We ran PBEsol on the neutral point defect V_Sr (16-fold site) in monoclinic Pd₈PtSr₃ (C2/m) (36-atom host supercell, chemical potentials taken from the elemental phases) and found that its defect formation energy is 3.24 eV.
When the neutral point defect V_Ge in orthorhombic CrGeNi (Cmcm) (calculated in a cell of 24 atoms) is calculated with PBEsol, the average nearest-neighbor outward relaxation at the defect site is -0.027 angstrom and the displacement d_max of the most displaced host atom is 0.089 angstrom.